Task: estimate the r²SCAN result for gold-site mercury in tetragonal Mg5AuZn2 (space group I4/mcm) (25% Hg-doped).
Answer: density of states within about 0.4 eV of the Fermi level 0.307 states/eV per atom